When Al2SrSe4 (Cccm) (on the lattice of SrGa2Se4) is calculated with DFT (r2SCAN), the mean distance to the nearest neighbour is 2.518 Å and the mean distance from the Al site to its 4 nearest neighbours is 2.405 Å.
We ran EAM (force field) on Cu3NiPt2 (P-3m1) (-1% biaxial strain in the (0001) plane) and found that its energy relative to the unstrained cell is 2.154 meV/atom and its mean in-plane stress, positive in tension is -2.846 GPa.